{"formula": "Ti2PtNiSi4", "sg": "Pm", "xc": "PBE", "average first-shell bond length around the Ti site [Å]": 2.726}